{"formula": "Ag3C", "sg": "P6322, no. 182", "xc": "GGA-PBEsol", "N(E) within ~0.2 eV of EF [states/eV per atom]": 0.641}